Calculated properties

bare Cu(111) surface, reaction Ru(EtCp)(NC4H4) → C11H12NRu* + H* (by C-H scission; Ru(EtCp)(NC4H4) = (ethylcyclopentadienyl)(pyrrolyl)ruthenium) at a full inhibitor layer of butanethiol (bound by BuSH → C4H9S* + ½ H2; 6.1 per nm²), A = 1.48 nm², P = 10 Pa by transition-state theory on optB88-vdW//r²SCAN+rVV10 (remark: not checked against measurements; a surface atom is drawn up, over an unknown barrier; from a constrained structure, not a true saddle; the final products' energy is unknown; with estimated vibrations) => log10 of net reaction events per site per second at 150 °C, disregarding competing reactions -45.4, log10 of net reaction events per site per second at 250 °C, disregarding competing reactions -36.8, log10 of net reaction events per site per second at 350 °C, disregarding competing reactions -30.9
amorphous HfO2 with 6.7 OH per nm², reaction O-[C4H12NSi]* + MoCl5 → O-MoCl4* + [C4H12NSi]Cl at a full inhibitor layer of bis(dimethylamino)dimethylsilane (bound by SiMe2(NMe2)2 + H* → SiC4H12N* + C2H7N; 1.7 per nm²), less one molecule per cell,, 1.19 nm² cell, gas at 10 Pa by transition-state theory on optB88-vdW//r²SCAN+rVV10 (remark: not checked against measurements; its electronic state is in doubt; one patch of a glass that a learned potential made; with estimated vibrations) => log10 of net reaction events per site per second at 250 °C, disregarding competing reactions -0.8, log10 of net reaction events per site per second at 400 °C, disregarding competing reactions -1.1, log10 of net reaction events per site per second at 550 °C, disregarding competing reactions -1.2
pristine TiN(100), reaction SiMe2(nOct)(NMe2) → C12H28NSi* + H* (by C-H scission, on the surface's metal atoms; SiMe2(nOct)(NMe2) = (dimethylamino)dimethyl(octyl)silane), A = 1.78 nm², P = 10 Pa by transition-state theory on optB88-vdW//r²SCAN+rVV10 (remark: r2SCAN+rVV10 missed its lab check on sticking probabilities; assumes that the H is carried off; crowded by its periodic images; with estimated vibrations) => log10 of net reaction events per site per second at 150 °C, disregarding competing reactions -6.8, log10 of net reaction events per site per second at 250 °C, disregarding competing reactions -3.2, log10 of net reaction events per site per second at 350 °C, disregarding competing reactions -2.9, log10 of net reaction events per site per second at 450 °C, disregarding competing reactions -3.1
bare Ru(0001) surface, reaction [C4H9S]* + TiI4 → I* + [C4H9S]TiI3 at a full inhibitor layer of butanethiol (bound by BuSH → C4H9S* + ½ H2; 5.7 per nm²), A = 1.57 nm², P = 10 Pa by transition-state theory on rev-vdW-DF2//r²SCAN+rVV10 (remark: not checked against measurements; a higher saddle may lie on the way; an inhibitor lifts off the surface, over an unknown barrier; from a constrained structure, not a true saddle; includes a rearrangement of the surface; the top may be a constrained point on the way into the layer; with estimated vibrations) => log10 of net reaction events per site per second at 250 °C, disregarding competing reactions -22.2, log10 of net reaction events per site per second at 400 °C, disregarding competing reactions -17.5, log10 of net reaction events per site per second at 550 °C, disregarding competing reactions -14.6
dried amorphous SiO2 surface exposing strained Si sites (free OH density 1.4 nm⁻²), reaction O-H* + Hf(MeCp)2Me(OMe) → O-Hf(MeCp)2(OMe)* + CH4 (Hf(MeCp)2Me(OMe) = methoxo(methyl)bis(methylcyclopentadienyl)hafnium), A = 1.45 nm², P = 10 Pa by transition-state theory on r²SCAN+rVV10 (remark: this method missed its lab check on sticking probabilities; one patch of a glass that a learned potential made; the slab has a lower form; with estimated vibrations) => log10 of net reaction events per site per second at 150 °C, disregarding competing reactions -8.0, log10 of net reaction events per site per second at 250 °C, disregarding competing reactions -4.0, log10 of net reaction events per site per second at 350 °C, disregarding competing reactions -3.0, log10 of net reaction events per site per second at 450 °C, disregarding competing reactions -3.3
bare W(110) surface, reaction C5H7N2* + H2 → IMe + H* at a full inhibitor layer of 1,3-dimethylimidazol-2-ylidene (bound by IMe → C5H7N2* + ½ H2; 3.4 per nm²), A = 1.48 nm², P = 10 Pa by transition-state theory on r²SCAN+rVV10 (remark: this method missed its lab check on layers' densities and losses; the loss may only thin the layer; the saddle may be that of another motion) => log10 of net reaction events per site per second at 150 °C, disregarding competing reactions -13.1, log10 of net reaction events per site per second at 250 °C, disregarding competing reactions -7.6, log10 of net reaction events per site per second at 350 °C, disregarding competing reactions -4.9, log10 of net reaction events per site per second at 450 °C, disregarding competing reactions -3.1